Calculated properties

1. barium hafnium iron oxide (Ba2HfFeO6) (space group Fm-3m, #225), neutral barium vacancy, simulation box of 30 atoms: HSE06 DOS within ~0.4 eV of EF 0.087 states/eV per atom, spin polarization near the Fermi level 98.07 %, net spin magnetic moment per cell 10 Bohr magnetons, highest spin magnetic moment among all atomic sites 3.515 Bohr magnetons
2. Sc7Si2Te2 (space group Imm2, #44), gallium replacing silicon, site fraction 1/6: r2SCAN DOS within ~0.4 eV of EF 0.886 states/eV per atom
3. platinum palladium antimonide (Pt9Pd2Sb) (space group P4/mmm, #123), silver replacing palladium, site fraction 1/8: HSE06 DOS within ~0.4 eV of EF 0.799 states/eV per atom
4. intermetallic Mg14GaSn (space group Amm2, #38), neutral magnesium self-interstitial, simulation box of 32 atoms: LDA DOS within ~0.4 eV of EF 0.354 states/eV per atom
5. lanthanum platinum oxide (LaPtO4) (space group P-1, #2): PBEsol DOS within ~0.4 eV of EF 0.524 states/eV per atom
6. Ag17Cu3 (space group P1), Li substituting for Ag (site 13 of 17), 1 in 34: LDA (remark: doubtful) DOS within ~0.4 eV of EF 0.247 states/eV per atom
7. ScPdSi (space group P31m), Y substituting for Sc, 1 in 9: HSE03 DOS within ~0.4 eV of EF 0.427 states/eV per atom
8. intermetallic BaAuIn3 (space group I4mm, #107), neutral antisite barium on the indium sublattice (4-fold site), simulation box of 25 atoms: r2SCAN DOS within ~0.4 eV of EF 0.388 states/eV per atom
9. intermetallic Y2Pt3CuGa4 (space group C222, #21): PBEsol DOS within ~0.4 eV of EF 0.527 states/eV per atom
10. Hf2PtGa2 (space group C2/m), Zr substituting for Hf (10-fold site), 1 in 12: SOGGA11 DOS within ~0.4 eV of EF 0.599 states/eV per atom
11. intermetallic Pd2CuSn (space group P4/mmm, #123): BLYP DOS within ~0.4 eV of EF 0.418 states/eV per atom
12. Y2NiZn (space group Fm-3m): r2SCAN DOS within ~0.4 eV of EF 0.634 states/eV per atom
13. intermetallic Ti3Co2Cu3 (space group P-62m, #189), palladium replacing copper, site fraction 1/9: LDA DOS within ~0.4 eV of EF 0.725 states/eV per atom
14. L12 AgPt3 (space group Pm-3m, #221), yttrium replacing silver, 25% Y doping: optB88-vdW DOS within ~0.4 eV of EF 0.887 states/eV per atom
15. Sc8Se3S4 (space group C2/m, #12), phosphorus replacing sulfur (site 3 of 3), site fraction 1/8: PBEsol DOS within ~0.4 eV of EF 0.490 states/eV per atom
16. magnesium lanthanum manganese carbide (MgLa2MnC) (space group P4/mmm, #123): PBEsol DOS within ~0.4 eV of EF 0.816 states/eV per atom, spin polarization near the Fermi level -28.78 %, highest spin magnetic moment among all atomic sites 1.857 Bohr magnetons
17. L12 CrPt3 (space group Pm-3m), Co substituting for Cr, 1 in 8: HSE06 DOS within ~0.4 eV of EF 0.766 states/eV per atom, spin polarization near the Fermi level 22.33 %, highest spin magnetic moment among all atomic sites 3.444 Bohr magnetons
18. magnesium yttrium scandium selenide (MgYSc4Se8) (space group R3m, #160), chlorine replacing selenium (next to 1 Mg and 3 Sc), site fraction 1/16: r2SCAN+SOC DOS within ~0.4 eV of EF 0.557 states/eV per atom
19. intermetallic CeNiGa6 (space group P4/mmm, #123), neutral antisite nickel on the gallium sublattice (next to 5 Ga), simulation box of 32 atoms: r2SCAN DOS within ~0.4 eV of EF 1.194 states/eV per atom
20. intermetallic Sc4Pt2PdAg (space group R-3m, #166), neutral silver vacancy, simulation box of 32 atoms: r2SCAN DOS within ~0.4 eV of EF 0.650 states/eV per atom
21. intermetallic ZrCuSn (space group P6_3mc, #186): PBEsol DOS within ~0.4 eV of EF 0.408 states/eV per atom
22. Y8CTe3S3 (space group R-3m, #166): LDA DOS within ~0.4 eV of EF 0.457 states/eV per atom
23. A15 SnMo3 (space group Pm-3n, #223), manganese replacing molybdenum, site fraction 1/24: HSE06 DOS within ~0.4 eV of EF 0.448 states/eV per atom, spin polarization near the Fermi level 1.11 %, highest spin magnetic moment among all atomic sites 4.008 Bohr magnetons
24. PtB (space group R-3m): r2SCAN (remark: doubtful) DOS within ~0.4 eV of EF 0.215 states/eV per atom
25. MgPd14In (space group P4/mmm), neutral Pd vacancy (site 2 of 5), 32-atom cell: PBEsol DOS within ~0.4 eV of EF 1.119 states/eV per atom
26. Nb2Hf2CN3 (space group P4/mmm, #123), neutral niobium vacancy, simulation box of 32 atoms: r2SCAN+rVV10+SOC DOS within ~0.4 eV of EF 0.324 states/eV per atom
27. fluorite-type Sn2Pt, rhenium replacing tin, site fraction 1/16: r2SCAN DOS within ~0.4 eV of EF 0.381 states/eV per atom, spin polarization near the Fermi level 6.15 %, net spin magnetic moment per cell 2.038 Bohr magnetons, highest spin magnetic moment among all atomic sites 1.638 Bohr magnetons
28. Mg3IrO6 (space group R-3), Pt substituting for Ir (site 2 of 2), 1 in 4: PBEsol (remark: not the ground state; doubtful: two programs disagree under PBEsol) DOS within ~0.4 eV of EF 0.402 states/eV per atom, net spin magnetic moment per cell 6.943 Bohr magnetons, highest spin magnetic moment among all atomic sites 1.070 Bohr magnetons
29. intermetallic IrRh3 (space group Pmmm, #47), neutral iridium vacancy, simulation box of 32 atoms: r2SCAN DOS within ~0.4 eV of EF 1.203 states/eV per atom
30. lanthanum palladium gold arsenide (La2Pd3AuAs4) (space group C222, #21): HSE06 DOS within ~0.4 eV of EF 0.286 states/eV per atom
31. Ge8Si5C3 (space group Cm, #8), phosphorus replacing silicon (site 1 of 5), site fraction 1/15: HSE06 DOS within ~0.4 eV of EF 0.113 states/eV per atom
32. Zr2GaN (space group P63/mmc), Pb substituting for Zr, 1 in 16: r2SCAN DOS within ~0.4 eV of EF 0.382 states/eV per atom